compound, space group, functional, ΔE relative to R3m [meV per atom]
4H-SiC, P6₃mc, PET-MAD-S 1.6 (machine-learned potential), 2.70